First-principles data

[r2SCAN meta-GGA] rhombohedral Ag6PtF12 in R-3: distance between the nearest platinum and fluorine atoms = 1.95 Å, distance between the nearest silver and fluorine atoms = 2.18 Å
[r2SCAN+rVV10] orthorhombic BaAl2Te2Se2 in Cccm: distance between the nearest aluminum and selenium atoms = 2.40 Å, distance between the nearest aluminum and tellurium atoms = 2.60 Å, distance between the nearest barium and tellurium atoms = 3.49 Å
[r2SCAN meta-GGA] w-BN in P6_3mc: distance between the nearest boron and nitrogen atoms = 1.56 Å
[r2SCAN+rVV10] Mg2CdTe3 in Cc: distance between the nearest magnesium and tellurium atoms = 2.78 Å, distance between the nearest cadmium and tellurium atoms = 2.83 Å
[r2SCAN meta-GGA] AgPN2 in I-42d: distance between the nearest phosphorus and nitrogen atoms = 1.64 Å, distance between the nearest silver and nitrogen atoms = 2.40 Å
[r2SCAN+U] orthorhombic TlMnZrF7 in Cmcm: distance between the nearest zirconium and fluorine atoms = 2.03 Å, distance between the nearest manganese and fluorine atoms = 2.13 Å, distance between the nearest thallium and fluorine atoms = 2.91 Å
[r2SCAN meta-GGA] BiGeSbO6 in P-31c: distance between the nearest germanium and oxygen atoms = 1.90 Å, distance between the nearest antimony and oxygen atoms = 1.98 Å, distance between the nearest bismuth and oxygen atoms = 2.39 Å
[r2SCAN meta-GGA] triclinic Na2Ba2UO2S4 in P-1: distance between the nearest uranium and oxygen atoms = 1.90 Å, distance between the nearest sodium and oxygen atoms = 2.39 Å, distance between the nearest uranium and sulfur atoms = 2.67 Å, distance between the nearest barium and oxygen atoms = 2.79 Å
[r2SCAN meta-GGA] tetragonal Cu8O7 in I-4m2: distance between the nearest copper and oxygen atoms = 1.86 Å
[r2SCAN meta-GGA] trigonal CaZn7O8 in P3m1: distance between the nearest zinc and oxygen atoms = 1.94 Å, distance between the nearest calcium and oxygen atoms = 2.17 Å
[r2SCAN+rVV10] tetragonal ZnGaAlTe4 in I-4: distance between the nearest aluminum and tellurium atoms = 2.63 Å, distance between the nearest gallium and tellurium atoms = 2.63 Å, distance between the nearest zinc and tellurium atoms = 2.65 Å
[r2SCAN+U] orthorhombic SrFe3(PO4)3 in Imma: distance between the nearest phosphorus and oxygen atoms = 1.52 Å, distance between the nearest iron and oxygen atoms = 1.97 Å, distance between the nearest strontium and oxygen atoms = 2.65 Å
[r2SCAN+rVV10] trigonal AsTe in P-3m1: nearest-neighbour As–As distance = 2.62 Å, distance between the nearest arsenic and tellurium atoms = 2.82 Å
[r2SCAN+rVV10] tetragonal Bi3O2Se3 in I4/mmm: nearest-neighbour Se–Se distance = 2.34 Å, distance between the nearest bismuth and oxygen atoms = 2.36 Å, distance between the nearest bismuth and selenium atoms = 2.64 Å
[r2SCAN+rVV10] monoclinic Ag3SbSe2S2 in C2: distance between the nearest antimony and sulfur atoms = 2.38 Å, distance between the nearest silver and sulfur atoms = 2.50 Å, distance between the nearest antimony and selenium atoms = 2.53 Å, distance between the nearest silver and selenium atoms = 2.57 Å
[r2SCAN meta-GGA] orthorhombic Gd2IrO6 in P2_12_12_1: distance between the nearest iridium and oxygen atoms = 1.88 Å, distance between the nearest gadolinium and oxygen atoms = 2.28 Å
[r2SCAN meta-GGA] perovskite KCuF3 in I4/mcm: distance between the nearest copper and fluorine atoms = 1.88 Å, distance between the nearest potassium and fluorine atoms = 2.84 Å
[r2SCAN meta-GGA] C15 TaV2: nearest-neighbour V–V distance = 2.51 Å, distance between the nearest tantalum and vanadium atoms = 2.94 Å
[r2SCAN meta-GGA] hexagonal LaAl12O19 in P6_3mc: distance between the nearest aluminum and oxygen atoms = 1.78 Å, distance between the nearest lanthanum and oxygen atoms = 2.72 Å
[r2SCAN meta-GGA] MgBeSi2As4 in I-4: distance between the nearest beryllium and arsenic atoms = 2.31 Å, distance between the nearest silicon and arsenic atoms = 2.36 Å, distance between the nearest magnesium and arsenic atoms = 2.54 Å
[r2SCAN meta-GGA] cubic RbCdF3 in Pm-3m: distance between the nearest cadmium and fluorine atoms = 2.21 Å, distance between the nearest rubidium and fluorine atoms = 3.12 Å
[r2SCAN meta-GGA] hexagonal Sr4Zn3F14 in P-62m: distance between the nearest zinc and fluorine atoms = 1.96 Å, distance between the nearest strontium and fluorine atoms = 2.48 Å
[r2SCAN meta-GGA] hexagonal Gd(OH)3: distance between the nearest oxygen and hydrogen atoms = 0.96 Å, distance between the nearest gadolinium and oxygen atoms = 2.45 Å
[r2SCAN meta-GGA] rhombohedral Ba3Gd4O9 in R3: distance between the nearest gadolinium and oxygen atoms = 2.23 Å, distance between the nearest barium and oxygen atoms = 2.63 Å
[r2SCAN meta-GGA] orthorhombic Ba5(BO3)3Br in C222_1: distance between the nearest boron and oxygen atoms = 1.38 Å, distance between the nearest barium and oxygen atoms = 2.55 Å, distance between the nearest barium and bromine atoms = 3.15 Å
[r2SCAN+U] cubic Ba2FeSbO6 in Fm-3m: distance between the nearest antimony and oxygen atoms = 2.00 Å, distance between the nearest iron and oxygen atoms = 2.05 Å, distance between the nearest barium and oxygen atoms = 2.87 Å
[r2SCAN meta-GGA] rhombohedral Sm(HCO2)3 in R3m: distance between the nearest hydrogen and carbon atoms = 1.10 Å, distance between the nearest carbon and oxygen atoms = 1.25 Å, distance between the nearest samarium and oxygen atoms = 2.42 Å
[r2SCAN meta-GGA] tetragonal La2ReO5 in I4/m: distance between the nearest rhenium and oxygen atoms = 1.92 Å, distance between the nearest lanthanum and oxygen atoms = 2.41 Å
[r2SCAN meta-GGA] tetragonal YbPd2Ge2 in I4/mmm: nearest-neighbour Ge–Ge distance = 2.45 Å, distance between the nearest palladium and germanium atoms = 2.50 Å, distance between the nearest ytterbium and germanium atoms = 3.24 Å
[r2SCAN+rVV10] tetragonal Hg2SeS in I-42d: distance between the nearest mercury and sulfur atoms = 2.56 Å, distance between the nearest mercury and selenium atoms = 2.66 Å
[r2SCAN meta-GGA] Zr2NiAs2 in P63/mmc: distance between the nearest nickel and arsenic atoms = 2.26 Å, distance between the nearest zirconium and arsenic atoms = 2.70 Å
[r2SCAN meta-GGA] trigonal Ba5Ir2O9 in P321: distance between the nearest iridium and oxygen atoms = 1.99 Å, distance between the nearest barium and oxygen atoms = 2.57 Å